{"formula": "Co9Cl", "sg": "P4/nmm", "xc": "PBE", "crystal density [g/cm^3]": 7.18, "energy relative to competing phases [meV per atom]": 70, "cohesion energy [eV atom⁻¹]": 4.68, "density of states at the Fermi energy [per eV per atom]": 1.03}
{"formula": "TbGaWO₆", "sg": "P2₁, monoclinic", "case": "spin-unpolarized", "xc": "r2SCAN+U", "crystal density [g/cm^3]": 7.82}
{"formula": "La₂CoMnO₆", "sg": "P2₁/c, monoclinic", "xc": "PBE", "crystal density [g/cm^3]": 6.78, "energy relative to competing phases [meV per atom]": -8, "cohesion energy [eV atom⁻¹]": 6.06, "density of states at the Fermi energy [per eV per atom]": 0.11}
{"formula": "HfGaAl", "sg": "I4₁/amd, tetragonal", "xc": "r2SCAN", "crystal density [g/cm^3]": 8.88, "energy relative to competing phases [meV per atom]": 35, "cohesion energy [eV atom⁻¹]": 4.74, "density of states at the Fermi energy [per eV per atom]": 0.21}
{"formula": "TlF", "sg": "Fm3̄m, cubic", "xc": "PBE", "crystal density [g/cm^3]": 8.06, "energy relative to competing phases [meV per atom]": 36, "cohesion energy [eV atom⁻¹]": 3.28, "measured": "TlF (Pbcm): density 8.23 g/cm³ (277 K), cohesive energy 582 kJ/mol (heats of formation)"}
{"formula": "KMoCl₄", "sg": "P1̄, triclinic", "xc": "r2SCAN+rVV10", "crystal density [g/cm^3]": 3.15, "cohesion energy [eV atom⁻¹]": 3.65}
{"formula": "MgFeMo2O8", "sg": "C2/m", "xc": "r2SCAN+U", "crystal density [g/cm^3]": 4.34, "energy relative to competing phases [meV per atom]": 15}
{"formula": "ordered PbTe₀.₅Se₀.₅", "sg": "R3̄m, rhombohedral", "xc": "r2SCAN+rVV10", "crystal density [g/cm^3]": 8.17, "energy relative to competing phases [meV per atom]": 8, "cohesion energy [eV atom⁻¹]": 3.40}